Calculated properties

- (100)-oriented In2BaTe4 surface (space group I422), 4.2-Å-thick slab: DFT (r2SCAN) calculated band gap 2.02 eV
- Nb, (001) film, about 14 Å thick, with Mo for the outermost Nb: hybrid DFT (HSE06) work function 4.40 eV